Computed values

We ran r²SCAN+rVV10 on orthorhombic C₁₄H₈N₂O₈ (space group Aea2, no. 41) and found that its principal EFG component V_zz at the N site is -9.92 ×10²¹ V/m², its asymmetry parameter of the electric field gradient at N is 0.28, its modulus of the nitrogen nuclear quadrupole coupling e²Qq/h is 4.90 MHz and its max. NQR freq. (N) is 4.02 MHz.
We ran DFT-r2SCAN on K2RaAm2O7 (space group I4/mmm) and found that its principal EFG component V_zz at the K site is -1.08 ×10²¹ V/m², its asymmetry parameter of the electric field gradient at K is 0.00, its modulus of the potassium nuclear quadrupole coupling e²Qq/h is 1.57 MHz, its max. NQR freq. (K) is 0.787 MHz, its principal EFG component V_zz at the Ra site is -4.24 ×10²¹ V/m² and its asymmetry parameter of the electric field gradient at Ra is 0.00.
We ran DFT-r2SCAN on triclinic Bi₆ZnO₂₀As₄ (space group P1, no. 1) and found that its principal EFG component V_zz at the Zn site is 8.25 ×10²¹ V/m², its asymmetry parameter of the electric field gradient at Zn is 0.88, its modulus of the zinc nuclear quadrupole coupling e²Qq/h is 24.3 MHz and its max. NQR freq. (Zn) is 6.56 MHz.
When Ba4Au3Bi (space group I4/mmm) is calculated with DFT-r2SCAN, the principal EFG component V_zz at the Ba site is 3.68 ×10²¹ V/m², the asymmetry parameter of the electric field gradient at Ba is 0.30, the modulus of the barium nuclear quadrupole coupling e²Qq/h is 21.0 MHz, the max. NQR freq. (Ba) is 10.7 MHz, the principal EFG component V_zz at the Bi site is -2.78 ×10²¹ V/m² and the asymmetry parameter of the electric field gradient at Bi is 0.00.
We ran DFT-r2SCAN on BaRh2Ge2 (space group I4/mmm) and found that its principal EFG component V_zz at the Ge site is 3.51 ×10²¹ V/m², its asymmetry parameter of the electric field gradient at Ge is 0.00, its modulus of the germanium nuclear quadrupole coupling e²Qq/h is 16.6 MHz and its max. NQR freq. (Ge) is 2.77 MHz.
When trigonal Re₂CaBa₃N₆ (space group P-3m1, no. 164) is calculated with DFT-r2SCAN, the principal EFG component V_zz at the Ca site is -2.58 ×10²¹ V/m², the asymmetry parameter of the electric field gradient at Ca is 0.00, the modulus of the calcium nuclear quadrupole coupling e²Qq/h is 2.55 MHz, the max. NQR freq. (Ca) is 0.546 MHz, the principal EFG component V_zz at the Re site is 55.7 ×10²¹ V/m² and the asymmetry parameter of the electric field gradient at Re is 0.00.
We ran DFT-r2SCAN on Th2O(PO4)2 (space group Cmce) and found that its principal EFG component V_zz at the Th site is -25.0 ×10²¹ V/m², its asymmetry parameter of the electric field gradient at Th is 0.16, its modulus of the thorium nuclear quadrupole coupling e²Qq/h is 1879 MHz, its max. NQR freq. (Th) is 561 MHz, its principal EFG component V_zz at the P site is 2.16 ×10²¹ V/m² and its asymmetry parameter of the electric field gradient at P is 0.63.
We ran DFT-r2SCAN on rhombohedral Zn₁₅Cu₂Sc₂ (space group R-3m, no. 166) and found that its principal EFG component V_zz at the Sc site is -0.15 ×10²¹ V/m², its asymmetry parameter of the electric field gradient at Sc is 0.00, its modulus of the scandium nuclear quadrupole coupling e²Qq/h is 0.779 MHz, its max. NQR freq. (Sc) is 0.167 MHz, its principal EFG component V_zz at the Cu site is -1.51 ×10²¹ V/m² and its asymmetry parameter of the electric field gradient at Cu is 0.00.
We ran DFT-r2SCAN on tetragonal NiCoBaAs₂ (space group I-4m2, no. 119) and found that its principal EFG component V_zz at the As site is 1.34 ×10²¹ V/m², its asymmetry parameter of the electric field gradient at As is 0.35, its modulus of the arsenic nuclear quadrupole coupling e²Qq/h is 10.1 MHz and its max. NQR freq. (As) is 5.16 MHz.
When hexagonal SnIn₅Sr₃Ba₂ (space group P-6m2, no. 187) is calculated with DFT-r2SCAN, the principal EFG component V_zz at the Ba site is -0.52 ×10²¹ V/m², the asymmetry parameter of the electric field gradient at Ba is 0.00, the modulus of the barium nuclear quadrupole coupling e²Qq/h is 2.97 MHz, the max. NQR freq. (Ba) is 1.48 MHz, the principal EFG component V_zz at the Sn site is 1.59 ×10²¹ V/m² and the asymmetry parameter of the electric field gradient at Sn is 0.00.
When Hg3TeS2F6 (space group P-3m1) is calculated with r²SCAN+rVV10, the principal EFG component V_zz at the F site is 9.12 ×10²¹ V/m² and the asymmetry parameter of the electric field gradient at F is 0.26.
We ran r²SCAN+U on Na2AgCrCl6 (space group P21/c) and found that its principal EFG component V_zz at the Cr site is 0.35 ×10²¹ V/m², its asymmetry parameter of the electric field gradient at Cr is 0.77, its modulus of the chromium nuclear quadrupole coupling e²Qq/h is 1.27 MHz and its max. NQR freq. (Cr) is 0.693 MHz.